Computed values

According to r2SCAN, magnesium tantalum oxide (MgTa$_2$O$_6$) [No. 60] has a C$_{44}$ of 92.1 GPa, a C$_{55}$ of 102 GPa and a C$_{66}$ of 80.7 GPa.
At the r2SCAN level, Lu2Ir3Si5 [Ibam] shows a C$_{11}$ of 287 GPa, a C$_{12}$ of 156 GPa, a C$_{13}$ of 120 GPa, a C$_{22}$ of 277 GPa, a C$_{23}$ of 136 GPa and a C$_{33}$ of 252 GPa.
According to r²SCAN+rVV10, Eu2SnS4 [Pbam] has a C$_{44}$ of 36.9 GPa, a C$_{55}$ of 41.1 GPa and a C$_{66}$ of 35.1 GPa.
According to r2SCAN, NdFe4Sb12 [Im-3] has a C$_{11}$ of 183 GPa, a C$_{12}$ of 23.2 GPa and a C$_{44}$ of 49.6 GPa.